| formula | symmetry | system | theory | remark | result |
|---|---|---|---|---|---|
| PbSnI4 | R-3m, no. 166 | +1.5% (0001) biaxial strain, out-of-plane dimension fixed | optB88-vdW | - | harmonic mean of the directional hole effective masses 1.070 mₑ; strain-induced change in total energy 2.130 meV per atom; mean in-plane stress σ_∥ (positive = tensile) 0.501 GPa |
| ScGaZnO4 | R3m, no. 160 | in the InGaZnO4 lattice | r2SCAN meta-GGA | - | harmonic mean of the directional hole effective masses 1.366 mₑ |
| WMoSe2Te2 | P3m1, no. 156 | - | RPBE | - | harmonic mean of the directional hole effective masses 1.148 mₑ |
| Cs2LiGaCl6 | Fm-3m | - | GGA-PBE | doubtful | harmonic mean of the directional hole effective masses 1.584 mₑ |
| Pb2O3 | Cmcm | -1% uniaxial strain along [100] | GGA-PBEsol | - | harmonic mean of the directional hole effective masses 1.267 mₑ; strain-induced change in total energy 1.032 meV per atom; uniaxial stress (tension positive) -1.983 GPa |
| La2ScAlO6 | R-3, no. 148 | uniaxial strain ∥ [1-100]: +1%, transverse dimensions constant | GGA-PBEsol | doubtful | harmonic mean of the directional hole effective masses 1.401 mₑ |
| Al8Se5S3 | P3m1 | on the lattice of Ga8Se5S3 | PBE+D3(BJ) | - | harmonic mean of the directional hole effective masses 0.445 mₑ |
| zinc-blende SiGe | - | - | WC | - | harmonic mean of the directional hole effective masses 0.126 mₑ |
| ScCu2InO4 | P-3m1, no. 164 | uniaxial strain ∥ [1-100]: +2%, transverse dimensions constant | GLLB-SC | doubtful | harmonic mean of the directional hole effective masses 3.596 mₑ |
| lead indium niobate (Pb2InNbO6) | Amm2, no. 38 | - | r2SCAN meta-GGA | - | harmonic mean of the directional hole effective masses 0.733 mₑ; modulus of rigidity (Hill average) 36.30 GPa; VRH-averaged elastic modulus E 96.74 GPa |
| PbZnNCl | P3m1, no. 156 | - | r²SCAN+D3(BJ) | - | harmonic mean of the directional hole effective masses 1.158 mₑ |
| YGaO3 | R32, no. 155 | - | GGA-PBE | doubtful | harmonic mean of the directional hole effective masses 2.018 mₑ |